DFT results

ML NbOBr₂ (structure type: NbOI₂), at +4% strain along the halogen-bridged axis with the other axis held, in a form with the cell's two metals shifted opposite ways, on the polar form's lattice by r²SCAN+rVV10 (remark: not checked against measurements) => energy relative to the polar form 5.07 meV per 8-atom cell